First-principles data

With r2SCAN, we obtain for the Ra-Sn compound Ra2Sn (Pnma) a crystallographic density Dx of 6.48 g/cm3, an energy relative to the most stable decomposition products of -54 meV atom⁻¹ and a cohesive energy of 2.67 eV atom⁻¹.
Calculations on Cu8Hg4AuSi3Te8Se8 (C2) with r2SCAN+rVV10 (remark: with spin-orbit coupling) yield an energy relative to the most stable decomposition products of 71 meV atom⁻¹.